Calculated properties

At the LAK on r2SCAN geometries level, an O atom (bonded to 2 In and 1 Ga; to 2 In, 1 Ga and 1 Zn without the defect; 3.21 Å from the defect) at an O vacancy (charge +2; the missing O was bonded to 2 Ga and 1 Zn; nearest metals Ga at 2.2 Å, Zn at 2.5 Å, Ga at 2.9 Å, Ga at 3.0 Å and Ga at 3.2 Å) in amorphous phase of In-Ga-Zn-O with 1:4:1 cation stoichiometry (remark: such values missed their lab check; a learned potential made the glass; includes a lasting rearrangement of the glass) shows a ¹⁷O quadrupolar coupling constant C_Q of 3.51 MHz.
According to LAK on r2SCAN geometries, an O atom (bonded to 2 In and 2 Zn at 1.85 to 2.36 Å) in amorphous In-Zn oxide (In:Zn = 1:1) (defect-free, quenched sample 7) (remark: such values missed their lab check; a learned potential made the glass) has a ¹⁷O quadrupolar coupling constant C_Q of 2.53 MHz.
At the r2SCAN level, an O atom (bonded to 4 Zn; to 5 Zn without the defect; 3.18 Å from the defect) at an O vacancy holding one H (charge +1; as H on metal; the missing O was bonded to 1 Ga and 2 Zn; nearest metals Zn at 1.7 Å, Zn at 1.9 Å, Ga at 2.4 Å, Zn at 2.8 Å and Zn at 2.8 Å) in amorphous Ga-Zn oxide (Ga:Zn = 1:5) (remark: such values missed their lab check; a learned potential made the glass) shows a ¹⁷O quadrupolar coupling constant C_Q of 4.40 MHz and a quadrupole asymmetry parameter η of 0.71.
At the LAK on r2SCAN geometries level, an O atom (bonded to 1 In and 2 Ga; to 2 In and 2 Ga without the defect; 3.19 Å from the defect) at an O vacancy (charge +2; the missing O was bonded to 3 In; nearest metals In at 2.2 Å, In at 2.4 Å, In at 2.7 Å, Ga at 2.8 Å and Zn at 3.3 Å) in amorphous phase of In-Ga-Zn-O with 2:3:1 cation stoichiometry (remark: such values missed their lab check; a learned potential made the glass) shows a ¹⁷O quadrupolar coupling constant C_Q of 4.44 MHz.